DFT results

Q: What does GGA-PBE give for TiF (P6_3/mmc) (pressure: 10 GPa) (remark: doubtful: it includes the strain energy of another functional's geometry)?
A: The H − H(P42/mmc) is 83.98 meV per atom.